First-principles data

Calculations on Nb₂GaB [#194] with r2SCAN meta-GGA yield a volume of 15.1 Å³/atom.

With r2SCAN meta-GGA, we obtain for Ag2Al3 [Immm] an elastic constant (C44) of 14.6 GPa, an elastic constant (C55) of 48.7 GPa and an elastic constant (C66) of 37.1 GPa.

Calculations on AgScTe₂ [#115] with r2SCAN meta-GGA yield a r2SCAN gap without the coupling of 1.58 eV.

Calculations on YIn₇ [#225] with r2SCAN meta-GGA yield a volume of 25.7 Å³/atom.

Calculations on Rb₂Cu₂CdCl₆ [#12] with r²SCAN+rVV10 yield a formation energy of -1.45 eV/atom.

Calculations on PrVO₃ [#14] with HSE06 hybrid DFT (remark: 4f levels left out) yield a calculated band gap of 2.87 eV.

With r2SCAN meta-GGA, we obtain for barysilite-type Pb₃Si₂O₇ an electrons per atom (filled shells, O 2p) of 5.1 and a band centre from the valence band top (filled shells, O 2p) of -3.25 eV.

With HSE06 hybrid DFT, we obtain for Fr₂TlYF₆ [#225] a calculated band gap of 5.95 eV.

Calculations on BaYGa₂ [#123] with r2SCAN meta-GGA yield an interband ε2 (0.5 eV) of 22, an interband ε2 (0.75 eV) of 15, an interband ε2 (1 eV) of 15, an interband ε2 (1.25 eV) of 18, an interband ε2 (1.5 eV) of 21 and an interband ε2 (2 eV) of 24.

Calculations on Y₅Ru₄Ag [#123] with r2SCAN meta-GGA yield an electrons per atom (filled shells, Y 4d) of 2.1, a band centre from the Fermi level (filled shells, Y 4d) of -1.84 eV, an electrons per atom (filled shells, Ru 4d) of 7.5, a band centre from the Fermi level (filled shells, Ru 4d) of -1.54 eV, an electrons per atom (filled shells, Ag 4d) of 9.8 and a band centre from the Fermi level (filled shells, Ag 4d) of -5.23 eV.

Calculations on NiZrBr6 [P-31m] with HSE06 hybrid DFT yield a calculated least direct gap of 3.43 eV.

With r2SCAN meta-GGA, we obtain for Sc₂Ga [#194] a volume of 20.3 Å³/atom.